Crystal, Case, Functional, Remark, Harmonic wavenumber [cm-1]
α-cristobalite SiO2(101) surface with 4.9 single silanol groups per nm², "loss peak (mostly the O-H stretch of OH bonded to Zr; the lower in wavenumber of 2 such) in the infrared difference spectrum (after less before, reacting groups only, field normal to the surface, 20 cm-1 line width) of the step Zr-O-H* + HfCl4 → Zr-O-HfCl3* + HCl (earlier: ZrCl4 binds at O-H and loses Cl as HCl, then H2O replaces the grafted group's Cl with OH, releasing HCl (three times)), simulation cell of 1.6 nm²", r2SCAN+rVV10, such values missed their lab check in r2SCAN+rVV10; the product may have lower forms, 3800